Calculated properties

1. O3 on aminated m-HfO2(001) (3.8 bridging NH2 and 3.8 bridging OH per nm²), intact molecule, surface coverage 0.95 nm^-2: r²SCAN+rVV10 (remark: the surface is metastable, as it has a lower form; at best metastable, as a reacted form is lower in r2SCAN+rVV10; a bond of the surface opens) deformation energy of the surface 2.06 eV, deformation energy of the adsorbate 1.18 eV, interaction energy of the deformed adsorbate and surface -4.48 eV, nonlocal dispersion term of the adsorption energy -0.18 eV, zero-point energy change on adsorption 0.07 eV, highest harmonic wavenumber of the adsorbate 976 cm-1
2. HCl(ads) on dehydrated amorphous SiO2, 1.4 free OH per 100 Å², strained Si exposed, intact molecule, surface coverage 0.69 nm^-2: r²SCAN+rVV10 (remark: one small patch, and a learned potential made the glass; the surface is metastable, as it has a lower form) deformation energy of the surface 0.10 eV, deformation energy of the adsorbate 0.04 eV, interaction energy of the deformed adsorbate and surface -0.63 eV, nonlocal dispersion term of the adsorption energy -0.18 eV, zero-point energy change on adsorption 0.06 eV, highest harmonic wavenumber of the adsorbate 2247 cm-1
3. WCl5 adsorption on Si(100)-2×1 with a single Cl on each atom of every dimer, intact molecule, surface coverage 0.85 nm^-2: r²SCAN+rVV10 deformation energy of the surface 0.00 eV, deformation energy of the adsorbate 0.00 eV, interaction energy of the deformed adsorbate and surface -0.40 eV, nonlocal dispersion term of the adsorption energy -0.29 eV, zero-point energy change on adsorption 0.01 eV, highest harmonic wavenumber of the adsorbate 419 cm-1
4. phenol adsorbed on hydroxylated α-Al2O3(0001), with 15.3 bridging OH per nm², intact molecule, surface coverage 0.73 nm^-2: r²SCAN+rVV10 deformation energy of the surface 0.09 eV, deformation energy of the adsorbate 0.21 eV, interaction energy of the deformed adsorbate and surface -1.24 eV, nonlocal dispersion term of the adsorption energy -0.37 eV